Calculated properties

Task: estimate the SevenNet-0 (machine-learned potential) result for MnP-type PtGe (remark: without LO-TO splitting).
Answer: highest zone-center phonon frequency 195 cm⁻¹

Task: estimate the PBEsol result for Ba₁₀CaLa [I4/mmm, no. 139] (-2% biaxial strain in the (100) plane) (remark: without LO-TO splitting).
Answer: highest zone-center phonon frequency 120 cm⁻¹

Q: What does BEEF-vdW give for τ-MnAl [P4/mmm, no. 123] (remark: without LO-TO splitting)?
A: The highest zone-center phonon frequency is 330 cm⁻¹.

Q: What does r²SCAN+D3(BJ) give for InSbTe₃ [R3m, no. 160] (+4.5% shear strain between [1-100] and [0001]) (remark: without LO-TO splitting)?
A: The highest zone-center phonon frequency is 170 cm⁻¹.

Q: What does PET-OMat-S (machine-learned potential) give for Nb₃VSn₂ [Amm2, no. 38] (on the lattice of HfNb3Sn2) (remark: without LO-TO splitting)?
A: The highest zone-center phonon frequency is 198 cm⁻¹.

Q: What does PBEsol give for monoclinic BaPbO₃ perovskite (on the lattice of SrPbO3) (remark: without LO-TO splitting)?
A: The highest zone-center phonon frequency is 619 cm⁻¹.

Task: estimate the PBEsol result for C15 YbCo₂ (+1% biaxial strain in the (001) plane) (remark: without LO-TO splitting).
Answer: highest zone-center phonon frequency 270 cm⁻¹

Q: What does HSE06 give for MoPt2 [Immm] (-1.6% biaxial strain in the (100) plane) (remark: without LO-TO splitting)?
A: The highest zone-center phonon frequency is 202 cm⁻¹.